Computed values

Within r2SCAN, Nb3Zn (Pm-3n) is found to have an a-axis length of 5.148 Å.
SnGe2Se2Te (Cmc21) was studied in PET-OMat-S (machine-learned potential), where its lowest zone-center optical phonon frequency (negative if imaginary) equals 38.04 cm-1.
Within r2SCAN, the point defect Vac_W^0 (site 5 of 5) in W5MoN6 (P3m1) (48-atom cell) is found to have a density of states within about 0.4 eV of the Fermi energy of 0.582 states/eV per atom.
Within WC, Ge substituting for Al in chalcopyrite AgAlSe2 (I-42d) (1 in 10) (remark: doubtful: the moment doesn't fit the electron count, so bands are partly filled on this k-mesh) is found to have a net μ_spin per cell of 0.865 Bohr magnetons and a maximum spin magnetic moment on a single atom of 0.096 Bohr magnetons.
KRh2As2 (I4/mmm) was studied in HSE06, where its calculated bandgap equals 0.0 eV.
Au7Ag5 (C2/m) was studied in PBEsol (remark: doubtful), where its density of states within about 0.4 eV of the Fermi energy equals 0.261 states/eV per atom.
Within SCAN, the point defect Bi_Mo in WMoS2Te2 (P21/m) (1 in 4) (remark: doubtful: it includes the strain energy of another functional's geometry) is found to have a substitution energy of 3.8 eV.
Within HSE06, HfIrGe (Pnma) is found to have a density of states within about 0.4 eV of the Fermi energy of 0.432 states/eV per atom.
the BaSiTe3 (100) surface (P-1) (22.6 Å film) was studied in r2SCAN, where its ionization potential (IP) equals 4.8 eV.
A thin film exposing the (110) face of Ba2SrZn (about 8 Å thick, with Ca for the outermost Ba) was studied in optB88-vdW, where its workfunction equals 1.6 eV.
The point defect Hf_V (6-fold site) in NbV2 (P63/mmc) (1 in 24) was studied in HSE06, where its substitution energy equals 1.6 eV.
The point defect Vac_Pd^0 in Ti4Co3Pd (R-3m) (32-atom cell) was studied in PBEsol (remark: doubtful), where its net μ_spin per cell equals 4.354 Bohr magnetons.